Simulation summary

Compound	Symmetry	System	Method	Remark	Result
Rh2Cu3	I4/mmm	at 16 GPa	r2SCAN+D3(BJ)-ATM	-	density of states within about 0.2 eV of the Fermi energy 0.844 states/eV per atom; electron spin polarization in an energy window around E_F -38.87 %; largest atomic spin magnetic moment 0.668 μB
tetragonal hafnium nickel silicide HfNi₂Si₃	No. 115	-	SevenNet-l3i5 (machine-learned potential)	-	bulk modulus B 157 GPa
VS	Pnma	+2.25% shear strain between [001] and [100]	DFT-PBEsol	-	nearest-neighbor distance averaged over all atoms 2.304 Å; shortest center-to-vertex distance in the S coordination polyhedron 2.285 Å; distance from sulfur to the furthest atom in its first coordination sphere 2.498 Å
Zr3GeO8	I-42m	-	DFT (r2SCAN)	without LO-TO splitting	highest phonon wavenumber at q = 0 (without LO–TO splitting) 763 cm^-1